Simulation summary

Compound  Symmetry  System  Functional  Remark  Result
B$_{2}$PAs  I$\bar{4}$2d  -  DFT-r2SCAN  without LO-TO splitting  highest-frequency Γ mode without LO–TO splitting 790 cm⁻¹
In$_{4}$BAs$_{2}$PSb$_{2}$  Cm  -2.4% biaxial strain in the (001) plane, other dimensions held  DFT-r2SCAN  -  strain-induced change in total energy 14.33 meV atom⁻¹; mean biaxial stress (tension positive) -3.759 GPa
Sc$_{4}$HfTiIn$_{6}$  I4/mmm  -  DFT-r2SCAN  -  cell parameter a 4.431 Å; lattice parameter c 26.37 Å; ρ$_{calc}$ 7.024 g/cc; average nearest-neighbor distance 3.105 Å
LiNbRhGa  F$\bar{4}$3m  -  DFT-HSE06  -  enthalpy of formation -0.67 eV atom⁻¹
GaAl2As2Sb  Imm2  -  r²SCAN+D4  -  enthalpy of formation -0.43 eV atom⁻¹
Cs2AgBiCl6 double perovskite  Fm-3m  -2.4% biaxial strain in the (001) plane, other dimensions held  DFT-HSE06  -  calculated direct band gap 3.760 eV
Se  P3121  +2.25% shear strain between [11-20] and [0001]  rev-vdW-DF2  doubtful  average nearest-neighbor distance 2.458 Å; shortest center-to-vertex distance in the Se coordination polyhedron 2.457 Å; distance from selenium to the furthest atom in its first coordination sphere 2.460 Å
Sc$_{7}$InO$_{12}$  Pm  -  SevenNet-0 (machine-learned potential)  -  enthalpy of formation -3.18 eV atom⁻¹
Zr3MnO  Pm-3m  -2% uniaxial strain along [110]  PBEsol+U  doubtful  mean atomic volume 17.3 Å3/atom
MgCdSeS  Pmm2  -  HSE03  -  mean atomic volume 20.5 Å3/atom
Pb$_{3}$Bi$_{2}$S$_{6}$  R$\bar{3}$m  on the lattice of Pb3Bi2Se6  DFT-HSE06  -  calculated band gap E$_{g}$ 1.14 eV
AgGeNO  Pmmn  -  DFT-PBEsol  -  mean density of states in a window of roughly ±0.2 eV centred on E$_{F}$ 0.165 states/eV per atom; Voigt–Reuss–Hill shear modulus 49.86 GPa; E$_{Hill}$ 131.7 GPa; Poisson's ratio (Voigt–Reuss–Hill average) 0.321; polycrystalline longitudinal elastic wave velocity v$_{l}$ 5.017 km/s; transverse acoustic velocity v$_{T}$ in polycrystalline form 2.577 km/s
GeSnSeTe  R-3m  -  PET-OMat-S (machine-learned potential)  -  C44 43.21 GPa; Poisson's ratio (Voigt–Reuss–Hill average) 0.251; polycrystalline longitudinal elastic wave velocity v$_{l}$ 3.678 km/s; transverse acoustic velocity v$_{T}$ in polycrystalline form 2.119 km/s; Debye characteristic temperature from elastic data 232.3 K
Na$_{2}$LaBiTeS$_{3}$  Pm  -0.5% uniaxial strain along [001]  DFT-PBEsol  -  calculated band gap E$_{g}$ 1.79 eV
KLu$_{2}$TaO$_{6}$  C2/m  -  DFT-r2SCAN  -  ρ$_{calc}$ 8.229 g/cc; average nearest-neighbor distance 2.066 Å; cell parameter a 12.15 Å; lattice parameter b 5.497 Å; lattice parameter c 8.364 Å; angle between the a and c axes of the conventional cell 105.8 degrees
Ti8CuRuRh2  I4/mmm  -  DFT-HSE06  -  mean atomic volume 15.1 Å3/atom